DFT results

MoMnIrGe in F-43m, No. 216, under uniaxial strain of +2% in the [001] direction, other dimensions fixed / DFT (r2SCAN) (remark: doubtful) / uniaxial stress (+ tensile, − compressive): 5.802 GPa
YbPt5 in P6/mmm, No. 191, +1.6% uniaxial strain parallel to [0001] / DFT-PBEsol / uniaxial stress (+ tensile, − compressive): 5.313 GPa
Ac2HfN2S2 in I4/mmm, No. 139, +1.5% uniaxial strain parallel to [001] / SevenNet-l3i5+D3(BJ) (machine-learned potential) / uniaxial stress (+ tensile, − compressive): 3.281 GPa
Lu3ScSb4 in Pm-3m, -1.5% uniaxial strain along [111] / rMS-RPBEl / uniaxial stress (+ tensile, − compressive): -0.333 GPa
Zr5Ru4In in P4/mmm, No. 123, -2.4% uniaxial strain parallel to [100] / mBEEF / uniaxial stress (+ tensile, − compressive): -5.758 GPa
PtIn2GeO6 in R3, +2.4% uniaxial strain along [0001] / MACE-MPA-0 (machine-learned potential) / uniaxial stress (+ tensile, − compressive): 2.890 GPa
Pd8Sn3 in C2/m, No. 12, under uniaxial strain of +4.5% in the [100] direction, other dimensions fixed / DFT (r2SCAN) / uniaxial stress (+ tensile, − compressive): 7.875 GPa
CuInSn6 in R-3, No. 148, -2.4% uniaxial strain parallel to [1-100] / DFT (LDA) / uniaxial stress (+ tensile, − compressive): 0.977 GPa